Calculated properties

* BaAg₂ZrTe₄ in Cmm2, +1% [100] uniaxial strain: GGA-PBE lowest optical phonon at the zone centre (negative if imaginary) 24.52 cm⁻¹